Computed values

ordered Hf0.5Ti0.5O2 (P4/nmm, No. 129) (cell parameters taken from HfZrO4) was studied in PBEsol (remark: doubtful), where its hole mass (harmonic mean over directions) equals 0.657 m_e.
Within r²SCAN, K6O2ClBr (Cmmm, No. 65) is found to have a hole mass (harmonic mean over directions) of 1.511 m_e.
Cd3Be2Te5 (Imm2, No. 44) was studied in TASK, where its hole mass (harmonic mean over directions) equals 0.325 m_e.
Within rVV10, C6H9N3S2 (P2_1, No. 4) (at 1.5 GPa) (remark: doubtful) is found to have a hole mass (harmonic mean over directions) of 4.260 m_e.
CsScTe2 (P6_3/mmc, No. 194) was studied in rev-vdW-DF2, where its hole mass (harmonic mean over directions) equals 0.348 m_e.
Within PBEsol, Mg5HgS4Se2 (P3m1) (-3% biaxial strain in the (11-20) plane) is found to have a hole mass (harmonic mean over directions) of 0.462 m_e, a median energy of the optical transitions of 6.002 eV, an energy relative to the unstrained cell of 8.357 meV/atom and a mean in-plane stress, positive in tension of -1.675 GPa.
C34H44 (P-1) (at 1.5 GPa) was studied in r2SCAN+D3(BJ) (remark: doubtful), where its hole mass (harmonic mean over directions) equals 5.289 m_e.
C5FeO5 (C2/c, No. 15) (at 1.5 GPa) was studied in LDA (remark: doubtful), where its hole mass (harmonic mean over directions) equals 5.925 m_e.
Ga3Al2P4As (R3m, No. 160) (cell parameters taken from In3Al2P4As) was studied in LAK, where its hole mass (harmonic mean over directions) equals 0.246 m_e.
Within LDA, C6H4Br2O2Se (Pc, No. 7) (at 2 GPa) (remark: doubtful) is found to have a hole mass (harmonic mean over directions) of 3.788 m_e.
BiAsS3 (R3m) was studied in rVV10 (remark: doubtful: two programs disagree under rVV10), where its hole mass (harmonic mean over directions) equals 1.333 m_e.
Within TM, CS14 (R-3m, No. 166) (at 0.5 GPa) is found to have a hole mass (harmonic mean over directions) of 2.837 m_e.